First-principles data

Within PBEsol ΔSCF on r2SCAN geometries, As on Ge's site next to Ga on Ge's site in diamond-cubic Ge (Fd-3m) (at the measured lattice, charge 0, atom: Ge with 3 Ge at 2.45 to 2.46 Å and 1 As at 2.48 Å, 2.5 Å from the defect) (remark: such values missed their lab check; one k-point can split like atoms by about 0.3 eV) is found to have a Ge 2p core-level binding energy shift from the defect-free crystal of 0.27 eV.